Simulation summary

Ti4VCN4 [R3m, rhombohedral], O incorporated on the N sublattice (site 3 of 4), with 25% oxygen
functional: PBE
remark: doubtful
largest on-site spin moment: 1.363 Bohr magnetons

Ta2NbC3 [P-3m1]
functional: PBE
E_f: -0.65 eV atom⁻¹